Calculated properties

formula & symmetry & case & method & remark & formation energy [eV] \\
\hline
trigonal Sn4In2CuAu & P3m1 & neutral indium antisite on the gold site (InAu), vs. pure elements, 32 atoms/cell & LDA & doubtful: it includes the strain energy of another functional's geometry & 0.5 \\
HfZrMoN3 & P63mc & neutral Zr-on-Mo antisite, 48-atom cell, from the pure elements & r2SCAN & - & -4.5 \\
trigonal BiCuAuIn & P3m1 & neutral gold monovacancy (VAu), vs. pure elements, 36 atoms/cell & r2SCAN & - & 0.9 \\
monoclinic TiSi7C8 & Cm & neutral silicon monovacancy (VSi) (site 2 of 7), vs. pure elements, 32 atoms/cell & r2SCAN & doubtful: the cell, or its vacuum, may be too small for this result & 5.9 \\
cubic AlCuFeTi & F-43m & neutral copper antisite on the iron site (CuFe), vs. pure elements, 32 atoms/cell & PBEsol & - & -0.1 \\
trigonal NbTaVC3 & P3m1 & neutral tantalum antisite on the niobium site (Ta_Nb) (site 2 of 2), vs. pure elements, 48 atoms/cell & HSE06 & doubtful: it includes the strain energy of another functional's geometry & -0.1 \\
tetragonal VTi2CN2 & I4mm & neutral vanadium monovacancy (v_V), vs. pure elements, 30 atoms/cell & vdW-DF-cx & doubtful: it includes the strain energy of another functional's geometry & 2.7 \\
ZrTi3Pt4Si4 & Pm & neutral Ti vacancy (site 1 of 3), 24-atom cell, from the pure elements & PBEsol & - & 3.2 \\